First-principles data

the Sr3As4 (010) surface (Fdd2) (film 4.4 angstroms in thickness) was studied in HSE06@PBE, where its theoretical bandgap energy equals 1.66 eV.